First-principles data

PBE+D3(BJ) gives a 2D sheet of Sb2Se3 (antimony triselenide) in Pnma (1 layer) a conduction band minimum below the vacuum level of 4.36 eV. Measurements on Sb2Se3 (Pnma) find an electron affinity of 4.15 eV. GGA-PBE gives the (110) surface of GdLi in Pm-3m (5.2 Å film) a maximum site-projected spin moment of 7.144 μB. vdW-DF-cx predicts that neutral W_Mo (site 1 of 3) in ordered W0.25Mo0.75S2 in Pmm2 (24-atom cell, from the pure elements) (remark: doubtful: it includes the strain energy of another functional's geometry) has an energy of formation of 0.24 eV. optB86b-vdW gives SnCdTe2(11-20) surface in R-3m (8.9 Å film) (remark: doubtful: it includes the strain energy of another functional's geometry) a surface energy γ of 0.42 J/m^2.